formula & space group & functional & result \\
\hline
SrIn$_2$Si$_2$O$_8$ & P2$_1$/c, No. 14 & DFT (r2SCAN) & V$_{zz}$(Sr) 4.99 ×10²¹ V/m²; electric field gradient asymmetry η at the strontium nucleus 0.75; Sr quadrupolar coupling constant C$_Q$ (absolute value) 36.8 MHz; position of the highest-frequency peak in the strontium NQR spectrum 5.84 MHz \\
PrFeSb$_3$ & Pbcm, No. 57 & DFT (r2SCAN) & V$_{zz}$(Fe) -3.77 ×10²¹ V/m²; electric field gradient asymmetry η at the iron nucleus 0.37 \\
NbCo$_4$Ir & F-43m, No. 216 & DFT (r2SCAN) & V$_{zz}$(Nb) 0.00 ×10²¹ V/m²; V$_{zz}$(Co) -4.70 ×10²¹ V/m²; electric field gradient asymmetry η at the cobalt nucleus 0.00; Co quadrupolar coupling constant C$_Q$ (absolute value) 47.7 MHz; position of the highest-frequency peak in the cobalt NQR spectrum 10.2 MHz; V$_{zz}$(Ir) 0.00 ×10²¹ V/m² \\
LiMg$_3$Rh$_2$ & P-3m1, No. 164 & DFT (r2SCAN) & V$_{zz}$(Li) 0.01 ×10²¹ V/m² \\
MoMn$_3$Ni$_{12}$ & P4/mmm, No. 123 & DFT (r2SCAN) & V$_{zz}$(Mo) 2.23 ×10²¹ V/m²; electric field gradient asymmetry η at the molybdenum nucleus 0.00; Mo quadrupolar coupling constant C$_Q$ (absolute value) 1.19 MHz; position of the highest-frequency peak in the molybdenum NQR spectrum 0.356 MHz \\
Hf$_3$TiIn & Cmcm, No. 63 & DFT (r2SCAN) & V$_{zz}$(Ti) -1.30 ×10²¹ V/m²; electric field gradient asymmetry η at the titanium nucleus 0.93; Ti quadrupolar coupling constant C$_Q$ (absolute value) 7.76 MHz; position of the highest-frequency peak in the titanium NQR spectrum 1.51 MHz; V$_{zz}$(In) 6.88 ×10²¹ V/m²; electric field gradient asymmetry η at the indium nucleus 0.60 \\
LaScPd$_2$Si$_2$ & P-3m1, No. 164 & DFT (r2SCAN) & V$_{zz}$(La) -4.64 ×10²¹ V/m²; electric field gradient asymmetry η at the lanthanum nucleus 0.00; La quadrupolar coupling constant C$_Q$ (absolute value) 23.1 MHz; position of the highest-frequency peak in the lanthanum NQR spectrum 4.96 MHz; V$_{zz}$(Sc) 2.08 ×10²¹ V/m²; electric field gradient asymmetry η at the scandium nucleus 0.00 \\
NaTlGeF6 & P312 & DFT (r2SCAN) & V$_{zz}$(Na) 0.91 ×10²¹ V/m²; electric field gradient asymmetry η at the sodium nucleus 0.00; Na quadrupolar coupling constant C$_Q$ (absolute value) 2.30 MHz; position of the highest-frequency peak in the sodium NQR spectrum 1.15 MHz; V$_{zz}$(Tl) -4.30 ×10²¹ V/m²; electric field gradient asymmetry η at the thallium nucleus 0.00 \\
C8H7Br2NO & P21/c & r2SCAN+rVV10 & V$_{zz}$(O) -17.1 ×10²¹ V/m²; electric field gradient asymmetry η at the oxygen nucleus 0.09; O quadrupolar coupling constant C$_Q$ (absolute value) 10.6 MHz; position of the highest-frequency peak in the oxygen NQR spectrum 3.16 MHz; V$_{zz}$(N) -6.87 ×10²¹ V/m²; electric field gradient asymmetry η at the nitrogen nucleus 0.46 \\
C$_9$H$_{24}$Ga$_2$N$_2$ & P2/c, No. 13 & r2SCAN+rVV10 & V$_{zz}$(N) -7.61 ×10²¹ V/m²; electric field gradient asymmetry η at the nitrogen nucleus 0.08; N quadrupolar coupling constant C$_Q$ (absolute value) 3.76 MHz; position of the highest-frequency peak in the nitrogen NQR spectrum 2.90 MHz; V$_{zz}$(Ga) 21.5 ×10²¹ V/m²; electric field gradient asymmetry η at the gallium nucleus 0.19 \\
CaYON & P4/mmm, No. 123 & DFT (r2SCAN) & V$_{zz}$(O) 0.87 ×10²¹ V/m²; electric field gradient asymmetry η at the oxygen nucleus 0.00; O quadrupolar coupling constant C$_Q$ (absolute value) 0.541 MHz; position of the highest-frequency peak in the oxygen NQR spectrum 0.162 MHz; V$_{zz}$(N) 0.57 ×10²¹ V/m²; electric field gradient asymmetry η at the nitrogen nucleus 0.00 \\
Ca$_2$Mn$_2$Si$_3$O$_{12}$ & I4$_1$/acd, No. 142 & r2SCAN+U & V$_{zz}$(Ca) -3.13 ×10²¹ V/m²; electric field gradient asymmetry η at the calcium nucleus 0.16; Ca quadrupolar coupling constant C$_Q$ (absolute value) 3.09 MHz; position of the highest-frequency peak in the calcium NQR spectrum 0.661 MHz; V$_{zz}$(Mn) 3.56 ×10²¹ V/m²; electric field gradient asymmetry η at the manganese nucleus 0.41 \\
CuFeAsO6 & C2/c & r2SCAN+U & V$_{zz}$(Cu) -21.2 ×10²¹ V/m²; electric field gradient asymmetry η at the copper nucleus 0.05; Cu quadrupolar coupling constant C$_Q$ (absolute value) 113 MHz; position of the highest-frequency peak in the copper NQR spectrum 56.5 MHz; V$_{zz}$(Fe) 2.18 ×10²¹ V/m²; electric field gradient asymmetry η at the iron nucleus 0.35 \\
CaCuBi & P6$_3$/mmc, No. 194 & r2SCAN+rVV10 & V$_{zz}$(Ca) 0.02 ×10²¹ V/m²; V$_{zz}$(Cu) 5.64 ×10²¹ V/m²; electric field gradient asymmetry η at the copper nucleus 0.00; Cu quadrupolar coupling constant C$_Q$ (absolute value) 30.0 MHz; position of the highest-frequency peak in the copper NQR spectrum 15.0 MHz; V$_{zz}$(Bi) -14.4 ×10²¹ V/m² \\
CaAu$_3$Ga$_3$ & P2$_1$/m, No. 11 & DFT (r2SCAN) & V$_{zz}$(Ca) 1.70 ×10²¹ V/m²; electric field gradient asymmetry η at the calcium nucleus 0.57; Ca quadrupolar coupling constant C$_Q$ (absolute value) 1.68 MHz; position of the highest-frequency peak in the calcium NQR spectrum 0.348 MHz \\
TiIrP & Pnma, No. 62 & DFT (r2SCAN) & V$_{zz}$(Ti) -2.58 ×10²¹ V/m²; electric field gradient asymmetry η at the titanium nucleus 0.14; Ti quadrupolar coupling constant C$_Q$ (absolute value) 15.4 MHz; position of the highest-frequency peak in the titanium NQR spectrum 3.30 MHz; V$_{zz}$(P) 1.10 ×10²¹ V/m²; electric field gradient asymmetry η at the phosphorus nucleus 0.10 \\